Computed values

| Compound | Symmetry | Method | Remark | Formation energy [eV/atom] | experimental value |
|---|---|---|---|---|---|
| Rh₇Al₃ | No. 12 | AM05 | doubtful: it includes the strain energy of another functional's geometry | -0.56 | - |
| Sc3O | P6322 | SevenNet-0 (machine-learned potential) | - | -1.50 | - |
| Fe10CoPd | C2/m | MACE-MPA-0 (machine-learned potential) | - | 0.02 | - |
| MnFeAl4 | P4/mmm | TM | doubtful: it includes the strain energy of another functional's geometry | -0.31 | - |
| Nb12BiSb3 | Fm-3 | PET-MAD-S 1.6 (machine-learned potential) | - | -0.28 | - |
| CuAgHgSiS4 | Pc | r2SCAN | - | -0.46 | - |
| CsNaHgF6 | P312 | SevenNet-l3i5 (machine-learned potential) | - | -1.85 | - |
| Lu5ScZn5Si | Cmm2 | PBEsol | - | -0.40 | - |
| Hf₂ZrTaSi₂ | No. 42 | OFR2 | doubtful: it includes the strain energy of another functional's geometry | -0.70 | - |
| Sn₂Ge₂RuP₄ | No. 1 | LDA | doubtful: it includes the strain energy of another functional's geometry | -0.15 | - |
| Mg₂Zn₃Se₅ | No. 119 | PBEsol | - | -0.87 | - |
| MgGa | Cmcm | PET-MAD-S 1.6 (machine-learned potential) | - | -0.19 | MgGa (I41/a): formation enthalpy -26 kJ/mol (referred to solid Mg and solid Ga) |